Simulation summary

Formula  System  Theory  Remark  Result
H-covered Ge(001)-2×1, with its top layer of Si  band of the bend of SiH bonded to two Ge (mixed with the bend of H bonded to two Si; the lower in wavenumber of 2 such; one mode per cell) at the reacting site after the step H* + H* → H2(g) (with both atoms from the first of two neighbouring top atoms that aren't dimerised (SiH-H and SiH-H); each site atom also has an outer H), 2.6 nm² cell  rev-vdW-DF2  not checked against measurements; the product may have lower forms  infrared intensity (per cell, field normal to the surface) 0.0 km/mol
amorphous InGaZnO4 of low density (5.24 g/cm³)  O atom (of a hydroxyl; neighbours Ga at 1.96 Å (which has 4 O), Zn at 2.04 Å (5 O), In at 2.52 Å (6 O); H at 0.984 Å; 0.98 Å from the defect) at interstitial H (charge +1; as a hydroxyl; nearest metals Ga at 2.4 Å, Zn at 2.5 Å, In at 2.9 Å, Zn at 2.9 Å and Zn at 3.0 Å)  LAK on r2SCAN geometries  such values missed their lab check; a learned potential made the glass; includes a lasting rearrangement of the glass  quadrupole coupling C_Q of ¹⁷O -5.43 MHz; field-gradient asymmetry η 0.62